Computed values

Crystal; Case; Theory; Lattice constant a [Å]; Lattice constant b [Å]; Mean distance to the nearest neighbour [Å]; Height between the outermost atoms [Å]; Shortest distance from S to its first shell of neighbours [Å]; Longest distance from S to its first shell of neighbours [Å]
GeSnS2Se2; two-dimensional (2D) nanosheet, uniaxial strain of -2.4% parallel to the shortest primitive vector; r2SCAN; 3.552; 6.338; 2.502; 3.120; 2.437; 2.573